[HSE] Al2Cu4TiSc (space group P4/mmm, no. 123): density of states within about 0.2 eV of the Fermi level = 0.223 states/eV per atom